DFT results

ZnGeN2 in P3m1, +0.8% uniaxial strain along [11-20] by DFT-LDA => energy difference ΔE with respect to the unstrained lattice 0.480 meV atom⁻¹, uniaxial normal stress (compression negative) 1.696 GPa